Mg₃Nb₆O₁₁ (space group P-3m1, No. 164) (-2.25% equibiaxial strain in (0001)) was studied in HSE06, where its out-of-plane strain normal to (0001) equals 1.707 %.

FeCoPd₄Cu₁₀ (space group C2/m, No. 12) (in the FeCoPd₄Ni₁₀ lattice) was studied in r²SCAN, where its DOS within ~0.4 eV of EF equals 0.511 states/eV per atom, its spin polarization near the Fermi level equals -37.53 % and its maximum atom-resolved spin moment equals 3.045 μ_B.